crystal, space group, theory, result
Ti4As3, I-43d, r2SCAN, cell volume per atom 16 Å^3/atom
Y13Gd3O24, P1, r2SCAN, density ρ 5.54 g/cm³; E_hull (compound itself excluded from the hull) 1 meV per atom; cohesive energy of the solid 7.19 eV atom⁻¹